Simulation summary

We ran DFT (r2SCAN) on PdCu4Zn15 (P4/mmm) and found that its volume is 13 Å³/atom.
We ran r2SCAN shifted to the HSE06 gap + SOC on NaPbBiS3 (P21/m) and found that its refractive index at 589 nm (at 12° from c) is 4.15, its refractive index at 589 nm (at 12° from a) is 4.29 and its refractive index at 589 nm (along b) is 4.36.
We ran r2SCAN shifted to the HSE06 gap on ZnSO4·H2O (C2/c) and found that its refractive index at long wavelengths is 1.62, its electronic permittivity is 2.63, its refractive index at 589 nm is 1.63, its birefringence at long wavelengths is 0.057, its birefringence at 589 nm is 0.059 and its Abbe number is 82. Measurements on ZnSO4·H2O (C2/c) find a refractive index of 1.63 (gunningite, at 589 nm, greatest principal value).
We ran DFT (r2SCAN) on LuNi₂Ge₂ (I4/mmm, No. 139) and found that its reflectance (450 nm) is 40 %, its reflectance (550 nm) is 38 %, its reflectance (633 nm) is 44 % and its reflectance (650 nm) is 48 %.